DFT results

Compound; Space group; Case; Method; Remark; net spin moment [μB per atom]; experiment
tetragonal Cs2VCl4Br2; I4/mmm; -; LDA; -; 0.1; -
orthorhombic Ta3VPt8Ni4; I222; -; r2SCAN; -; 0.1; -
monoclinic Mn2Ir2Ni5; C2/m; -; r2SCAN; -; 1.2; -
β-BiFeO3; -; -; PBEsol; not the ground state; 0.7; BiFeO3 (perovskite): saturation moment per atom 0.01 μB (in a saturating field, 5 K, weak ferromagnetism of canted antiferromagnet, epitaxial film, SQUID magnetometry)
orthorhombic CdNiF4; Cmmm; -; vdW-DF2; -; 0.3; -
monoclinic CoC4N2H8O4; C2/m; freestanding sheet, 2 layers; HISS; -; 0.2; -
orthorhombic Er4Co4BC3; Fmmm; -; PBEsol; -; 1.1; -
tetragonal FeRh2Al3(110) surface; P4/mmm; 8.3 Å film; HISS; -; 0.4; -